Q: What does r2SCAN+rVV10 give for orthorhombic La$_{2}$Sn$_{5}$ (Cmmm, orthorhombic) (face: (0 1 0), rich: Sn)?
A: The γ_(010) (most stable termination, Sn-rich limit) is 0.73 J/m² and the work function of the most stable (010) termination in the Sn-rich limit is 4.45 eV.